## HfO2 [Pca21], Ti on Hf's site next to interstitial O, charge -1, spin 1/2, about C1 symmetry, nucleus: Ti with 7 O at 1.86 to 2.44 Å, part of the defect, 2.96 Å from the atom with the most spin
PBEsol on HSE06 geometries results
remark: this charge is never the stable one; the electron may be partly the host's own
N↑ − N↓ in the atom's Voronoi cell: -0.011 electrons

## HfZrO4 (HZO) [Pc, monoclinic], gallium–lanthanum complex (Ga_{Hf}–La_{Zr}), polar orthorhombic phase, Hf and Zr in alternate (001) planes, charge -1, spin 1/2, about C1 symmetry, nucleus: Hf with 7 O at 2.02 to 2.31 Å, 2.12 Å from the atom with the most spin
r2SCAN on HSE06 geometries results
remark: this charge is never the stable one
N↑ − N↓ in the atom's Voronoi cell: -0.003 electrons

## α-alumina [R-3c, rhombohedral], hafnium–oxygen complex (Hf_{Al}–O_{i}), charge 0, spin 1/2, about C1 symmetry, nucleus: Al with 7 O at 1.88 to 2.12 Å, 1.98 Å from the atom with the most spin
r2SCAN on HSE06 geometries results
remark: this charge is never the stable one
N↑ − N↓ in the atom's Voronoi cell: -0.005 electrons

## hexagonal lanthanum oxide [P-3m1, trigonal], fluorine–germanium complex (F_{O}–Ge_{La}), charge -1, spin 1/2, on the O site with 4 La at a mean 2.39 Å, about C1 symmetry, nucleus: F with 3 La at 2.45 to 2.50 Å and 2 O at 2.79 to 2.80 Å, part of the defect, 3.21 Å from the atom with the most spin
PBEsol on HSE06 geometries results
remark: this charge is never the stable one
N↑ − N↓ in the atom's Voronoi cell: 0.006 electrons

## Ge (germanium), vanadium substitutional, at the measured lattice, charge -1, spin 1, about Td symmetry, nucleus: Ge with 4 Ge at 2.44 to 2.45 Å, 6.19 Å from the atom with the most spin, mean of 12 alike
r2SCAN on HSE06 geometries results
N↑ − N↓ in the atom's Voronoi cell: -0.004 electrons

## GaN (gallium nitride), cadmium–magnesium complex (Cd_{Ga}–Mg_{Ga}), charge -1, spin 1/2, about Cs symmetry, nucleus: Cd with 4 N at 2.14 to 2.25 Å, part of the defect, 2.25 Å from the atom with the most spin
r2SCAN on HSE06 geometries results
N↑ − N↓ in the atom's Voronoi cell: 0.045 electrons

## beta-Si3N4 [P63/m], Ir on Si's site, charge -2, spin 1/2, about C1 symmetry, nucleus: Si with 4 N at 1.64 to 1.76 Å, 3.12 Å from the atom with the most spin
HSE results
remark: the ground state is unsure
N↑ − N↓ in the atom's Voronoi cell: 0.010 electrons
s contribution to the site's PAW-sphere spin magnetisation: -0.001 electrons
site-projected net spin of p character (PAW sphere): 0.002 electrons
d-projected spin magnetization within the atom's PAW sphere: 0.005 electrons

## GaAs (gallium arsenide), platinum interstitial (Pt_{i}), charge +1, spin 1/2, about C1 symmetry, nucleus: Pt with 3 As at 2.36 to 2.62 Å and 3 Ga at 2.43 to 2.73 Å, part of the defect, 2.36 Å from the atom with the most spin
HSE results
N↑ − N↓ in the atom's Voronoi cell: 0.169 electrons
s contribution to the site's PAW-sphere spin magnetisation: -0.001 electrons
d-projected spin magnetization within the atom's PAW sphere: 0.176 electrons

## rutile tin dioxide, technetium incorporated on the tin sublattice (Tc_{Sn}), charge +1, spin 1, about C2h symmetry, nucleus: Sn with 6 O at 2.05 to 2.13 Å, 3.74 Å from the atom with the most spin, mean of 2 alike
PBEsol on HSE06 geometries results
N↑ − N↓ in the atom's Voronoi cell: 0.004 electrons

## bixbyite yttrium oxide, hafnium–oxygen complex (Hf_{Y}–O_{i}), charge 0, spin 1/2, on the Y site with 6 O at a mean 2.28 Å, about C1 symmetry, nucleus: Y with 6 O at 2.25 to 2.30 Å, 4.15 Å from the atom with the most spin
r2SCAN on HSE06 geometries results
remark: this charge is never the stable one
N↑ − N↓ in the atom's Voronoi cell: 0.004 electrons

## 4H-silicon carbide, complex formed by vanadium incorporated on the silicon sublattice and a fluorine interstitial, 4H polytype, charge -2, spin 1, on the hexagonal site of Si, about Cs symmetry, nucleus: Si with 4 C at 1.81 to 1.91 Å, 3.1 Å from the atom with the most spin, mean of 2 alike
HSE results
N↑ − N↓ in the atom's Voronoi cell: 0.005 electrons
s contribution to the site's PAW-sphere spin magnetisation: 0.002 electrons
site-projected net spin of p character (PAW sphere): 0.003 electrons
d-projected spin magnetization within the atom's PAW sphere: -0.001 electrons

## Si (silicon), bismuth–sulfur complex (Bi_{Si}–S_{Si}), charge 0, spin 1/2, about Cs symmetry, nucleus: Si with 1 S at 2.33 Å and 3 Si at 2.33 to 2.35 Å, with the most spin, mean of 2 alike
PBEsol on HSE06 geometries results
remark: probably depends on the cell's size
N↑ − N↓ in the atom's Voronoi cell: 0.078 electrons

## monoclinic ZrO2 [P21/c], La on Zr's site next to a vacancy of O, charge 0, spin 1/2, on the O site with 3 Zr at a mean 2.09 Å, about C1 symmetry, nucleus: La with 7 O at 2.24 to 3.13 Å, part of the defect, 3.38 Å from the atom with the most spin
PBEsol on HSE06 geometries results
N↑ − N↓ in the atom's Voronoi cell: 0.184 electrons

## GaP (gallium phosphide), oxygen–tellurium complex (O_{P}–Te_{P}), charge +1, spin 1/2, about C1 symmetry, nucleus: P with 4 Ga at 2.32 to 2.37 Å, 2.37 Å from the atom with the most spin
DD-PBE0 on HSE06 geometries results
remark: this charge is never the stable one
N↑ − N↓ in the atom's Voronoi cell: 0.054 electrons